Calculated properties

r2SCAN+SOC predicts that Ca1 Cl6 Na4 (Cmcm, orthorhombic) has a valence spin splitting of 0.00 meV, a valence spin splitting coefficient α of 0.00 eV Å, a conduction spin splitting of 0.00 meV and a conduction spin splitting coefficient α of 0.00 eV Å.